Formula & Symmetry & Case & Functional & Remark & Result \\
\hline
Tl2Hg4GaCl9 & P-1 & - & HSEsol & - & calculated band gap 3.9 eV \\
(0001) intermetallic Lu$_5$Ir$_3$ surface & P6$_3$/mcm & - & r2SCAN & - & specific surface energy 1.1 J/m^2 \\
RbDyP$_2$O$_7$ & P2$_1$/c & - & HSE06 & 4f levels left out & calculated band gap 6.8 eV \\
BeTe & F-43m & - & r²SCAN, at 300 K with vibrations & - & vibrationally corrected r²SCAN volume at 300 K 22.92 Å^3/atom \\
NaNiVO4 & R-3 & (0001) surface & r2SCAN & - & specific surface energy 0.3 J/m^2 \\
hexagonal Mn$_3$Sn & - & - & r²SCAN+DMFT at 600 K with a fixed double counting & - & relative change in resistivity for a tenfold reduction in the assumed scattering rate 0.00 %; thermoelectric power factor S²σ of the paramagnetic phase at 600 K from DMFT 0.1 μW/(cm K²); electronic contribution to the thermal conductivity of the paramagnetic phase at 600 K (DMFT) 7.0 W/m·K \\
CaNd$_3$Sc$_4$Te$_8$ (calcium neodymium scandium telluride) & R-3m & - & r2SCAN & - & volume 29 Å^3/atom \\
zinc-blende GaSb & F-43m & - & DD-r²SCANH with spin-orbit coupling & - & bandgap difference (lowest direct − fundamental, DD-r2SCANH) 0.00 eV \\
IrSnP (iridium tin phosphide) & Pmn2$_1$ & - & HSE06 & - & calculated smallest direct gap 0.73 eV; theoretical density 10.62 g/cm³; energy above the convex hull of competing phases 112 meV per atom \\
intermetallic CoRu$_3$ & P-6m2 & - & r2SCAN & - & E$_{form}$ 0.1 eV atom⁻¹ \\
(01-11) intermetallic InBi$_2$ surface & P-3m1 & - & r²SCAN+rVV10 & - & specific surface energy 0.4 J/m^2 \\
CuGaWMo$_2$O$_8$ & Cmc2$_1$ & - & r2SCAN & - & G 84 GPa; Young's modulus E 223 GPa \\
InGeSiP & R3m & - & r²SCAN+rVV10 & - & volume 23 Å^3/atom \\
intermetallic Fe$_3$Rh & Fm-3m & - & r2SCAN & - & theoretical density 8.93 g/cm³; energy above the convex hull of competing phases 24 meV per atom; cohesive energy 4.99 eV atom⁻¹; density of states at the Fermi level 0.28 per eV per atom \\
Cs2MgZn2Te4 & Ibam & - & r2SCAN & - & net magnetic moment μ 0.0 μB/atom \\
Zr$_9$S (zirconium sulfide) & Fddd & - & r2SCAN & - & compression modulus 98 GPa \\
RbVCl$_6$ (rubidium vanadium chloride) & C2/c & (111) facet & r²SCAN+rVV10 & - & specific surface energy 0.2 J/m^2 \\
CaFeScO$_4$ (calcium iron scandium oxide) & P2$_1$/m & (100) facet & r²SCAN+U & - & specific surface energy 1.4 J/m^2 \\
Sn$_2$MoS$_2$ (tin molybdenum sulfide) & P-6m2 & - & vdW-DF-cx & - & E$_{form}$ -0.5 eV atom⁻¹ \\
Li2BeNb4O8 & R-3m & - & r2SCAN & - & net magnetic moment μ 0.0 μB/atom \\
Mg$_4$RhPt$_6$As$_6$ (magnesium rhodium platinum arsenide) & Im-3m & spin-orbit: if heavy & Eliashberg theory (on r²SCAN's linear response, with PBEsol's spin-orbit correction) & - & r2SCAN superconducting coherence length in the clean limit, including any spin-orbit correction 76 nm; r2SCAN pairing gap variation over the Fermi surface, with spin-orbit correction if any 23 %; λ × mean-squared phonon energy from r2SCAN (SOC correction included, if any) 109 meV² \\
vaterite-type LuBO$_3$ & C2/c & - & HSE06 & - & calculated smallest direct gap 7.49 eV \\
GeNbCl$_6$F$_2$ & C2/m & - & r²SCAN+rVV10 & - & volume 25 Å^3/atom \\
MgMnTeO$_6$ & P-31c & - & Boltzmann equation in r²SCAN & - & fraction of the phonon thermal conductivity carried by interband tunneling at 300 K (r2SCAN BTE) 2.17 %; mean relative phonon linewidth at 300 K (BTE, r2SCAN) 1.00 % \\